DFT results

BaBi2 (Fd-3m); BEEF-vdW (remark: doubtful); relative energy vs. the P21/m polymorph: 111.1 meV per atom
Cl2HK (I4/mcm); LDA (remark: doubtful: it includes the strain energy of another functional's geometry); relative energy vs. the P21/m polymorph: -62.61 meV per atom
AgBiCsRb (Amm2); optB88-vdW; relative energy vs. the P21/m polymorph: 9.02 meV per atom
AlBrS (C2/m); r2SCAN0 (remark: doubtful: it includes the strain energy of another functional's geometry); relative energy vs. the P21/m polymorph: -6.83 meV per atom